Relaxed structures from a DFT study of interstitial Si at the Si core of the Lomer edge dislocation in SiC (F-43m)

They can include metastable forms and reference structures, such as a clean host or a free molecule. Learned potentials proposed many of the starting structures, and made any amorphous part.

The defect in the dipole's cell (C280Si281, net moment 2 μB), relaxed in r2SCAN:
561
Lattice="15.3561 -15.482 -1.5404 15.3562 15.482 1.5401 0 0 12.3218" pbc="T T T"
Si 15.271 -13.832 -0.001
C 13.89 -12.653 0
C 16.909 -12.735 -0.001
Si 15.742 -9.397 0
Si 18.826 -9.449 0.001
Si 12.734 -9.316 0
Si 9.729 -9.203 0
C 20.431 -8.352 0.008
C 14.274 -8.262 0
C 17.313 -8.309 0
C 8.19 -8.189 0
C 11.269 -8.202 0
Si 6.648 -5.154 -0.001
Si 9.724 -5.151 0
Si 12.733 -5.063 0.001
Si 15.737 -4.993 0
Si 18.825 -4.953 0.001
Si 21.968 -4.883 0.001
Si 25.12 -4.88 0.001
C 8.185 -4.166 0
C 5.17 -4.06 -0.002
C 11.193 -4.045 0.002
C 14.173 -3.91 0.002
C 17.223 -3.865 0
C 20.344 -3.795 0
C 26.74 -3.794 0
C 23.542 -3.696 0
Si 6.983 -1.03 0.001
Si 9.334 -0.995 0.011
Si 4.045 -0.771 -0.011
Si 12.255 -0.702 0.018
Si 1.066 -0.606 -0.001
Si 15.282 -0.591 0
Si 18.372 -0.52 0
Si 28.703 -0.524 -0.001
Si 21.556 -0.366 0
Si 25.526 -0.367 0
C 10.597 0.334 0.039
C 15.031 -14.918 1.54
Si 14.063 -11.566 1.539
Si 17.107 -11.641 1.538
C 18.759 -10.571 1.537
C 15.657 -10.49 1.54
C 12.673 -10.371 1.54
Si 8.189 -7.176 1.54
Si 11.271 -7.18 1.54
Si 14.285 -7.193 1.54
Si 17.326 -7.197 1.54
Si 20.435 -7.205 1.543
Si 23.55 -7.204 1.545
C 6.642 -6.17 1.539
C 9.734 -6.168 1.54
C 12.776 -6.112 1.54
C 15.791 -6.085 1.541
C 18.869 -6.078 1.542
C 21.991 -6.038 1.542
Si 8.18 -3.162 1.541
Si 5.228 -3.023 1.541
Si 11.118 -3 1.542
Si 14.056 -2.831 1.546
Si 17.107 -2.764 1.541
Si 20.262 -2.67 1.54
Si 26.818 -2.67 1.541
Si 23.541 -2.539 1.541
C 6.753 -2.05 1.54
C 9.589 -2.024 1.542
C 15.481 -1.677 1.542
C 18.57 -1.616 1.541
C 28.505 -1.62 1.54
C 21.775 -1.483 1.54
C 25.305 -1.483 1.54
Si 5.878 1.231 1.53
Si 10.358 1.472 1.55
Si 2.945 1.562 1.538
Si 13.407 1.6 1.54
C 7.602 1.683 1.514
Si 16.453 1.66 1.54
Si 19.454 1.757 1.54
Si 27.63 1.755 1.54
Si 22.258 2.086 1.54
Si 24.829 2.086 1.54
C 4.643 2.612 1.539
C 11.746 2.681 1.544
C 14.823 2.76 1.541
C 17.841 2.831 1.54
C 20.71 3.051 1.54
C 26.378 3.051 1.54
C 23.544 3.324 1.54
Si 12.932 6.053 1.542
Si 16 6.089 1.541
Si 19.003 6.167 1.54
Si 22.007 6.279 1.54
C 8.203 7.117 1.546
C 11.335 7.161 1.549
C 14.436 7.185 1.541
C 17.465 7.222 1.54
C 20.467 7.28 1.54
Si 18.988 10.408 1.539
Si 12.907 10.534 1.541
Si 15.986 10.482 1.539
C 14.502 11.614 1.54
C 17.543 11.556 1.538
C 3.862 -1.812 1.55
C 12.47 -1.773 1.552
C 8.669 2.572 1.609
Si 6.624 5.959 1.556
Si 9.808 6.002 1.558
Si 15.294 -13.829 3.079
C 13.905 -12.654 3.08
C 16.95 -12.733 3.079
Si 18.827 -9.451 3.077
Si 15.743 -9.398 3.08
Si 12.735 -9.316 3.08
Si 9.729 -9.203 3.08
C 20.436 -8.363 3.076
C 14.274 -8.262 3.08
C 17.314 -8.31 3.079
C 8.189 -8.189 3.08
C 11.269 -8.202 3.08
Si 6.648 -5.157 3.08
Si 9.723 -5.153 3.08
Si 12.733 -5.065 3.08
Si 15.737 -4.993 3.082
Si 18.823 -4.951 3.08
Si 21.967 -4.881 3.081
Si 25.119 -4.878 3.083
C 8.185 -4.169 3.079
C 5.17 -4.063 3.081
C 11.193 -4.048 3.079
C 14.173 -3.912 3.084
C 17.221 -3.864 3.081
C 20.342 -3.794 3.081
C 26.741 -3.792 3.082
C 23.542 -3.694 3.081
Si 6.993 -1.037 3.079
Si 9.321 -0.999 3.074
Si 4.082 -0.745 3.104
Si 12.222 -0.682 3.085
Si 1.079 -0.603 3.081
Si 15.27 -0.588 3.081
Si 18.367 -0.519 3.081
Si 28.709 -0.523 3.08
Si 21.554 -0.366 3.081
Si 25.527 -0.367 3.08
C 5.72 0.269 3.12
C 10.519 0.383 3.081
C 2.73 0.481 3.082
C 13.605 0.511 3.081
C 16.684 0.572 3.081
C 19.771 0.671 3.081
C 27.308 0.669 3.08
C 22.725 1.069 3.08
C 24.358 1.069 3.08
Si 4.893 3.728 3.071
Si 8.315 3.654 3.146
Si 11.53 3.781 3.09
Si 14.64 3.854 3.081
Si 17.675 3.919 3.08
Si 20.617 4.102 3.08
Si 26.475 4.102 3.08
Si 23.546 4.289 3.08
C 6.624 4.757 3.069
C 9.856 4.847 3.105
C 13.012 4.94 3.086
C 16.089 4.998 3.082
C 19.065 5.112 3.081
C 22.018 5.273 3.08
C 25.073 5.273 3.08
Si 11.313 8.297 3.089
Si 14.412 8.292 3.083
Si 17.447 8.287 3.081
Si 20.462 8.3 3.08
C 9.747 9.449 3.084
C 12.871 9.415 3.085
C 15.941 9.395 3.082
C 18.953 9.364 3.08
Si 17.646 12.627 3.085
Si 14.611 12.713 3.081
C 16.227 13.79 3.081
C 15.051 -14.914 4.62
Si 14.066 -11.565 4.62
Si 17.113 -11.638 4.619
C 18.754 -10.569 4.618
C 15.658 -10.491 4.62
C 12.674 -10.372 4.62
Si 8.189 -7.178 4.62
Si 11.271 -7.181 4.62
Si 14.285 -7.193 4.62
Si 17.326 -7.198 4.619
Si 20.433 -7.206 4.616
Si 23.545 -7.207 4.62
C 6.642 -6.172 4.62
C 9.734 -6.17 4.619
C 12.776 -6.113 4.619
C 15.791 -6.087 4.62
C 18.868 -6.079 4.618
C 21.988 -6.039 4.62
Si 8.184 -3.164 4.617
Si 5.237 -3.026 4.623
Si 11.119 -3.003 4.617
Si 14.049 -2.825 4.621
Si 17.104 -2.763 4.621
Si 20.26 -2.67 4.621
Si 26.821 -2.669 4.622
Si 23.541 -2.539 4.621
C 6.757 -2.054 4.622
C 9.596 -2.027 4.611
C 3.883 -1.802 4.637
C 12.455 -1.76 4.622
C 15.475 -1.675 4.622
C 18.567 -1.615 4.621
C 28.512 -1.618 4.621
C 21.774 -1.482 4.621
C 25.307 -1.482 4.621
Si 6.16 1.394 4.596
Si 10.164 1.447 4.616
Si 3.012 1.575 4.615
Si 13.349 1.597 4.621
Si 16.432 1.66 4.621
Si 19.447 1.757 4.621
Si 27.639 1.756 4.62
Si 22.256 2.086 4.621
Si 24.831 2.086 4.62
C 8.234 2.417 4.597
C 4.751 2.641 4.616
C 11.623 2.662 4.621
C 14.781 2.758 4.621
C 17.826 2.83 4.621
C 20.705 3.05 4.621
C 26.383 3.05 4.62
C 23.544 3.323 4.62
Si 6.629 5.934 4.617
Si 9.79 5.979 4.637
Si 12.923 6.051 4.627
Si 15.995 6.088 4.622
Si 19.001 6.166 4.621
Si 22.006 6.279 4.62
C 8.196 7.11 4.622
C 11.323 7.152 4.631
C 14.43 7.183 4.624
C 17.462 7.22 4.621
C 20.466 7.279 4.62
Si 18.988 10.406 4.622
Si 12.908 10.536 4.624
Si 15.986 10.482 4.624
C 14.504 11.616 4.623
C 17.543 11.554 4.627
Si 8.197 3.567 6.132
Si 15.297 -13.828 6.161
C 13.906 -12.654 6.161
C 16.952 -12.732 6.16
Si 15.741 -9.397 6.16
Si 18.821 -9.448 6.159
Si 12.734 -9.316 6.16
Si 9.729 -9.203 6.161
C 20.423 -8.35 6.153
C 14.273 -8.262 6.16
C 17.311 -8.309 6.16
C 8.189 -8.189 6.161
C 11.269 -8.202 6.161
Si 6.651 -5.158 6.16
Si 9.726 -5.154 6.159
Si 12.734 -5.066 6.159
Si 15.737 -4.994 6.159
Si 18.825 -4.954 6.16
Si 21.966 -4.884 6.161
Si 25.118 -4.88 6.161
C 8.188 -4.169 6.158
C 5.173 -4.066 6.162
C 11.195 -4.049 6.157
C 14.173 -3.912 6.158
C 17.222 -3.866 6.16
C 20.342 -3.796 6.161
C 26.742 -3.793 6.161
C 23.541 -3.696 6.161
Si 7.027 -1.043 6.158
Si 9.334 -1.026 6.158
Si 4.146 -0.705 6.158
Si 12.211 -0.68 6.159
Si 1.103 -0.597 6.16
Si 15.263 -0.587 6.161
Si 18.364 -0.519 6.161
Si 28.718 -0.521 6.161
Si 21.554 -0.366 6.161
Si 25.53 -0.366 6.161
C 5.869 0.359 6.154
C 10.492 0.379 6.155
C 2.776 0.498 6.16
C 13.591 0.513 6.161
C 16.676 0.573 6.161
C 19.768 0.671 6.161
C 27.317 0.671 6.161
C 22.726 1.069 6.161
C 24.36 1.069 6.161
Si 4.899 3.751 6.156
Si 11.484 3.768 6.162
Si 14.621 3.851 6.162
Si 17.667 3.919 6.161
Si 20.614 4.102 6.161
Si 26.476 4.102 6.161
Si 23.545 4.289 6.161
C 6.595 4.773 6.154
C 9.795 4.793 6.158
C 12.985 4.926 6.162
C 16.077 4.994 6.161
C 19.06 5.111 6.161
C 22.017 5.273 6.16
C 25.074 5.273 6.16
Si 11.308 8.293 6.164
Si 14.408 8.29 6.163
Si 17.445 8.285 6.162
Si 20.462 8.299 6.161
C 9.743 9.448 6.162
C 12.869 9.414 6.163
C 15.939 9.393 6.163
C 18.953 9.361 6.161
Si 17.658 12.632 6.169
Si 14.618 12.716 6.163
C 16.241 13.795 6.163
C 8.203 2.415 7.646
C 15.04 -14.916 7.7
Si 14.063 -11.565 7.701
Si 17.105 -11.639 7.701
C 18.747 -10.567 7.701
C 15.654 -10.49 7.7
C 12.672 -10.371 7.701
Si 8.19 -7.177 7.701
Si 11.271 -7.18 7.701
Si 14.285 -7.192 7.701
Si 17.325 -7.198 7.701
Si 20.435 -7.21 7.701
Si 23.545 -7.209 7.699
C 6.644 -6.171 7.701
C 9.735 -6.167 7.701
C 12.776 -6.111 7.701
C 15.791 -6.086 7.701
C 18.869 -6.081 7.701
C 21.989 -6.041 7.701
Si 8.187 -3.168 7.699
Si 5.242 -3.024 7.698
Si 11.126 -3.008 7.699
Si 14.055 -2.831 7.696
Si 17.106 -2.764 7.7
Si 20.261 -2.671 7.701
Si 26.822 -2.669 7.701
Si 23.541 -2.54 7.701
C 6.765 -2.051 7.699
C 9.601 -2.038 7.7
C 3.897 -1.791 7.688
C 12.468 -1.773 7.69
C 15.479 -1.677 7.7
C 18.569 -1.616 7.701
C 28.514 -1.617 7.7
C 21.775 -1.483 7.701
C 25.308 -1.483 7.701
Si 6.186 1.411 7.697
Si 10.178 1.43 7.699
Si 3.02 1.58 7.702
Si 13.35 1.593 7.703
Si 16.432 1.659 7.702
Si 19.447 1.757 7.701
Si 27.64 1.756 7.701
Si 22.256 2.086 7.701
Si 24.831 2.086 7.701
C 4.756 2.645 7.699
C 11.619 2.657 7.701
C 14.779 2.757 7.702
C 17.825 2.83 7.701
C 20.705 3.05 7.701
C 26.383 3.05 7.701
C 23.544 3.323 7.701
Si 6.607 5.957 7.688
Si 9.774 5.965 7.69
Si 12.913 6.044 7.701
Si 15.991 6.086 7.701
Si 19 6.165 7.701
Si 22.006 6.278 7.701
C 8.188 7.111 7.698
C 11.313 7.143 7.696
C 14.423 7.177 7.701
C 17.459 7.218 7.7
C 20.465 7.278 7.701
Si 18.991 10.404 7.701
Si 12.908 10.536 7.702
Si 15.987 10.482 7.702
C 14.507 11.617 7.702
C 17.547 11.553 7.703
Si 8.188 3.677 9.114
Si 15.277 -13.831 9.242
C 13.894 -12.653 9.241
C 16.92 -12.733 9.241
Si 18.824 -9.451 9.243
Si 15.741 -9.397 9.241
Si 12.733 -9.315 9.241
Si 9.729 -9.203 9.241
C 20.433 -8.362 9.245
C 14.273 -8.261 9.241
C 17.312 -8.31 9.242
C 8.19 -8.189 9.241
C 11.269 -8.201 9.241
Si 6.651 -5.156 9.241
Si 9.726 -5.152 9.242
Si 12.734 -5.064 9.242
Si 15.737 -4.993 9.241
Si 18.825 -4.954 9.241
Si 21.968 -4.884 9.241
Si 25.119 -4.881 9.24
C 8.189 -4.166 9.243
C 5.173 -4.063 9.238
C 11.195 -4.046 9.244
C 14.173 -3.91 9.24
C 17.223 -3.866 9.241
C 20.344 -3.796 9.241
C 26.741 -3.794 9.24
C 23.542 -3.697 9.241
Si 7.014 -1.037 9.238
Si 9.346 -1.021 9.24
Si 4.114 -0.724 9.221
Si 12.244 -0.702 9.225
Si 1.091 -0.6 9.24
Si 15.275 -0.59 9.241
Si 18.369 -0.52 9.241
Si 28.713 -0.522 9.241
Si 21.555 -0.366 9.241
Si 25.529 -0.367 9.241
C 5.785 0.308 9.207
C 10.576 0.327 9.212
C 2.753 0.491 9.239
C 13.614 0.504 9.24
C 16.686 0.571 9.241
C 19.772 0.671 9.241
C 27.312 0.67 9.241
C 22.726 1.069 9.241
C 24.36 1.069 9.241
Si 4.883 3.746 9.241
Si 11.495 3.761 9.239
Si 14.628 3.85 9.242
Si 17.67 3.919 9.242
Si 20.615 4.102 9.241
Si 26.474 4.102 9.241
Si 23.545 4.289 9.241
C 6.569 4.808 9.221
C 9.812 4.819 9.225
C 12.989 4.926 9.241
C 16.08 4.995 9.241
C 19.062 5.111 9.241
C 22.017 5.273 9.241
C 25.073 5.274 9.241
Si 11.307 8.29 9.236
Si 14.408 8.288 9.239
Si 17.446 8.285 9.24
Si 20.463 8.299 9.241
C 9.743 9.446 9.24
C 12.868 9.411 9.238
C 15.939 9.391 9.239
C 18.954 9.36 9.24
Si 17.666 12.637 9.235
Si 14.621 12.716 9.24
C 16.247 13.798 9.239
C 15.019 -14.92 10.781
Si 14.059 -11.565 10.781
Si 17.099 -11.641 10.782
C 18.753 -10.57 10.784
C 15.652 -10.488 10.781
C 12.671 -10.37 10.781
Si 8.19 -7.176 10.782
Si 11.271 -7.18 10.782
Si 14.285 -7.192 10.782
Si 17.326 -7.197 10.782
Si 20.437 -7.209 10.784
Si 23.55 -7.206 10.783
C 6.643 -6.17 10.781
C 9.735 -6.167 10.782
C 12.776 -6.111 10.783
C 15.791 -6.085 10.782
C 18.87 -6.081 10.782
C 21.991 -6.04 10.782
Si 8.184 -3.16 10.784
Si 5.233 -3.022 10.777
Si 11.122 -2.999 10.785
Si 14.056 -2.829 10.781
Si 17.109 -2.765 10.781
Si 20.263 -2.671 10.781
Si 26.819 -2.671 10.781
Si 23.541 -2.54 10.781
C 6.759 -2.047 10.778
C 9.595 -2.02 10.791
C 3.867 -1.812 10.76
C 12.469 -1.766 10.782
C 15.483 -1.678 10.781
C 18.572 -1.617 10.781
C 28.507 -1.62 10.78
C 21.776 -1.483 10.781
C 25.306 -1.484 10.781
Si 5.965 1.285 10.796
Si 10.371 1.327 10.786
Si 2.967 1.571 10.785
Si 13.394 1.59 10.783
Si 16.448 1.658 10.782
Si 19.453 1.757 10.782
Si 27.632 1.755 10.782
Si 22.257 2.086 10.781
Si 24.83 2.086 10.782
Si 8.166 2.186 10.829
C 4.676 2.631 10.783
C 11.694 2.653 10.784
C 14.809 2.757 10.782
C 17.837 2.83 10.782
C 20.708 3.051 10.781
C 26.379 3.051 10.781
C 23.544 3.324 10.781
Si 6.627 5.942 10.786
Si 9.79 5.984 10.769
Si 12.925 6.05 10.777
Si 15.997 6.088 10.781
Si 19.002 6.166 10.781
Si 22.007 6.279 10.781
C 8.197 7.111 10.782
C 11.324 7.151 10.773
C 14.431 7.182 10.779
C 17.463 7.22 10.781
C 20.467 7.279 10.781
Si 18.99 10.406 10.779
Si 12.907 10.534 10.779
Si 15.987 10.481 10.777
C 14.505 11.615 10.779
C 17.546 11.554 10.773
C 5.647 0.216 12.305
C 2.706 0.473 12.319
C 13.628 0.504 12.325
C 16.694 0.57 12.322
C 19.776 0.67 12.322
C 27.303 0.669 12.321
C 22.726 1.069 12.321
C 24.358 1.069 12.321
Si 4.878 3.722 12.331
Si 11.544 3.774 12.32
Si 14.648 3.853 12.322
Si 17.678 3.919 12.322
Si 20.618 4.103 12.322
Si 26.473 4.102 12.321
Si 23.546 4.289 12.322
C 9.881 4.88 12.329
C 13.018 4.94 12.319
C 16.093 4.999 12.322
C 19.067 5.113 12.322
C 22.019 5.274 12.321
C 25.073 5.274 12.321
Si 11.311 8.292 12.32
Si 14.412 8.29 12.32
Si 17.447 8.287 12.321
Si 20.463 8.3 12.321
C 9.747 9.447 12.322
C 12.87 9.412 12.32
C 15.941 9.395 12.319
C 18.954 9.364 12.32
Si 17.65 12.627 12.31
Si 14.612 12.713 12.32
C 16.231 13.791 12.318
Si 8.317 3.773 12.429
C 6.601 4.796 12.363
